First-principles data

r²SCAN gives B on the C site in monoclinic CSi5 [No. 10] (substituted fraction x = 1/4) a ΔE_sub of -1.13 eV.
r²SCAN gives Pt on the Ir site (9-fold site) in tetragonal Ir5Sn7 [No. 107] (substituted fraction x = 1/15) a DOS within ~0.4 eV of E_F of 0.321 states/eV per atom.
WC gives a (010) slab of orthorhombic AgInSrZn2 [No. 44] (8.7 Å slab) a DOS within ~0.2 eV of E_F of 0.485 states/eV per atom.
HSE12s gives tetragonal GaPdRhTi [No. 119] a DOS within ~0.4 eV of E_F of 0.224 states/eV per atom.
HSE predicts that trigonal CoCu3Ni4 [No. 156] (remark: doubtful: it includes the strain energy of another functional's geometry) has a formation enthalpy of 0.01 eV/atom.
EV93 predicts that Na on the Ti site in baddeleyite-type titanium dioxide (substituted fraction x = 1/8) has a total magnetic moment per cell of 1.002 μ_B and a largest atomic spin magnetic moment of 0.572 μ_B.
r²SCAN predicts that a (101) film of FIRb (thickness t ≈ 8 Å (ordered-cell indices)) has a conduction band minimum below the vacuum level of 2.49 eV.
SOGGA11 gives monoclinic ordered Cs0.5Rb0.5KPtTe2 [No. 5] (remark: doubtful) an effective mass of electrons of 0.55 m₀.
HISS predicts that hexagonal AgGeSc [No. 187] has a calculated band-gap energy of 0.00 eV.
PET-OMAD-S (machine-learned potential) predicts that a neutral Sc vacancy in rhombohedral O2ScSn [No. 166] (28-atom host supercell, chemical potentials taken from the elemental phases) has a ΔE_f of 8.30 eV.
HSE predicts that a sheet of rhombohedral As2CaGe2 [No. 166] (3 monolayers) (remark: doubtful: the gap is so narrow that the bands may be crossed or inverted) has a calculated E_g^dir of 0.285 eV.
HSE gives the (11-20) surface of ScRu2CoGa4 [R-3m] (4.2 Å film) a calculated band-gap energy of 0.00 eV.
HSE gives a (11-20) slab of rhombohedral AuBaPd2 [No. 166] (6.9 Å slab) a DOS within ~0.2 eV of E_F of 0.261 states/eV per atom.
LDA predicts that a neutral Al-on-Ru antisite in rhombohedral Al3Hf2Ru [No. 166] (simulation box of 24 atoms) has a DOS within ~0.4 eV of E_F of 0.725 states/eV per atom.
r²SCAN predicts that Bi on the Sn site (next to 4 Ge) in monoclinic Ge2Si3Sn [No. 8] (substituted fraction x = 1/6) (remark: doubtful) has a ΔE_sub of 1.04 eV.
HSE gives a neutral Co vacancy in cubic CoGaSc2 [No. 225] (32-atom host supercell, chemical potentials taken from the elemental phases) (remark: not the ground state; doubtful: it includes the strain energy of another functional's geometry) a ΔE_f of 1.56 eV.
r²SCAN predicts that a neutral Sc vacancy (site 1 of 4) in orthorhombic ordered Sc3.5Ga1.5N [No. 65] (simulation box of 24 atoms) has a DOS within ~0.4 eV of E_F of 0.491 states/eV per atom.
mBEEF gives orthorhombic ordered SrZn2In0.5Al1.5 [No. 21] a DOS within ~0.4 eV of E_F of 0.363 states/eV per atom.
r²SCAN predicts that a (100) film of tungsten monoboride (thickness ~10 Å, Fe replacing the outermost W atoms) has a DOS within ~0.2 eV of E_F of 0.374 states/eV per atom, a degree of spin polarisation around E_F of -18.42 % and a largest atomic spin magnetic moment of 2.501 μ_B.
r2SCAN+SOC predicts that the (010) surface of Sc3PTe [P21/m] (7.8 Å film) has a DOS within ~0.2 eV of E_F of 0.965 states/eV per atom.
r²SCAN gives a (101) slab of tetragonal Co4Ir [No. 139] (7.6 Å slab) a magnetization M of 1.59 μ_B/atom.
GGA-PBEsol predicts that a (100) slab of tetragonal AgIn8 [No. 139] (9.8 Å slab) has a WF of 3.91 eV.
MS-PBEl predicts that a (110) slab of triclinic HgIn6Te4 [No. 2] (4.0 Å slab) has a conduction band minimum below the vacuum level of 4.00 eV.
r²SCAN predicts that Ag on the Mo site (11-fold site) in monoclinic Al4Mo [No. 8] (substituted fraction x = 1/6) has a DOS within ~0.4 eV of E_F of 0.237 states/eV per atom.